Calculated properties

Within DFT (r2SCAN), 3C-SiC (F-43m) with Se on 6.25% of the C sites (3.0×10²¹ cm⁻³) (periodic array of neutral dopants, at the undoped r2SCAN lattice, no spin-orbit coupling) (remark: not checked against measurements) is found to have an EF − EC (rigid-band approximation, undoped host at the same electron concentration) of 1.404 eV and a g(EF) of the undoped host in the rigid-band model at equal electron concentration of 8.1e+21 per eV per cm³.